crystal, space group, method, average formation energy E_f for a vacancy set [eV]
W₂Si, "Fddd, #70", r2SCAN, 2.01
Co2TiGe, Fm-3m, r2SCAN, 1.13